{"formula": "BaMnO6W", "sg": "P312", "xc": "DSH", "magnetization M [μB/atom]": 0.33}
{"formula": "Ag2GdIn", "sg": "Fm-3m", "xc": "r²SCAN", "magnetization M [μB/atom]": 1.80}